Simulation summary

Calculations on MgCrO2 (space group P2/c) with r2SCAN+U yield a magnetization M of 0.00 μB/atom.